ZrNa2F6 in P-31m, no. 162 / DD-r2SCANH with spin-orbit coupling / calculated band-gap energy: 13.58 eV